r²SCAN+rVV10 run on β-Si₃N₄(0001) with NH₂ and NH coverages of 6.0 and 6.0 nm⁻², band of the rock of NH2 bonded to Si (mixed with the bend of CH bonded to two C and Ru; 2 modes per cell) at the reacting site after the step N-H* + RuCp2 → N-Ru(C5H5)* + CpH, cell area 1.5 nm² (remark: the product may have lower forms) finished: share of the named motion in the band = 63 %
r²SCAN+rVV10 run on hydroxylated α-cristobalite SiO₂(101) (single silanols, 4.9 OH/nm²), band of the rock of CH3 bonded to C (the 4th highest in wavenumber of 5 such; one mode per cell) at the reacting site after the step O-SiMe3* + [AlMe2(OiPr)]2 → O-Al2Me3(OiPr)2* + SiMe4 (earlier: SiMe3(NMe2) binds at O-H and loses NMe2 as HNMe2), cell area 1.6 nm² (remark: the product may have lower forms) finished: share of the named motion in the band = 28 %
r²SCAN+rVV10 run on bare Ir(111), band of the rock of CH2 bonded to two Ir (mixed with the in-plane vibration of H bonded to three Ir; one mode per cell) at the reacting site after the step Me* → CH2* + H* (earlier: Me is adsorbed alone), 1.0 nm² cell (remark: other bonds also changed, which the equation doesn't show; the product may have lower forms) finished: share of the named motion in the band = 74 %
r²SCAN+rVV10 run on Mo(110) with no preadsorbed species, band of the skeletal bend at CH bonded to two C and two Mo (mixed with the bend of CH bonded to two C and two Mo; the higher in wavenumber of 2 such; one mode per cell) at the reacting site before the step C5H5* → C5H4* + H* (earlier: Cp is adsorbed alone), cell area 1.1 nm² finished: share of the named motion in the band = 43 %
r²SCAN+rVV10 run on amine-functionalized monoclinic HfO₂(001) (3.8 bridging NH₂ per nm², 3.8 bridging OH per nm²), band of the Hf-N stretch of NH bonded to three Hf (mixed with the antisymmetric Hf-O stretch of O bonded to three Hf; skeletal bend at Hf bonded to N and five O; the lower in wavenumber of 2 such; one mode per cell) at the reacting site after the step N-H* + HfCl4 → N-HfCl3* + HCl, cell area 1.1 nm² (remark: the product may have lower forms; less sure, as it couples to atoms that were held) finished: share of the named motion in the band = 33 %
r²SCAN+rVV10 run on a-InGaZnO₄ (6.9 OH/nm²), band of the bend of OH bonded to Ga and Si (the higher in wavenumber of 2 such; one mode per cell) at the reacting site after the step O-SiH2(NHtBu)* + H2O → O-SiH2(OH)* + tBuNH2 (earlier: SiH2(NHtBu)2 binds at O-H and loses NHtBu as tBuNH2), cell area 1.2 nm² (remark: one small patch, and a learned potential made the glass; the product may have lower forms) finished: share of the named motion in the band = 71 %
r²SCAN+rVV10 run on Si(100)-(2×1), with one H on each dimer atom, band of the rock of CH3 bonded to C (mixed with the motion of the slab's own bonds; skeletal bend at Mo bonded to three N and Si; the 5th highest in wavenumber of 5 such; one mode per cell) at the reacting site after the step Si-H* + Mo(NtBu)2(NMe2)2 → Si-Mo(NtBu)2(NMe2)* + HNMe2, 1.2 nm² cell (remark: the product may have lower forms; less sure, as it couples to atoms that were held) finished: share of the named motion in the band = 24 %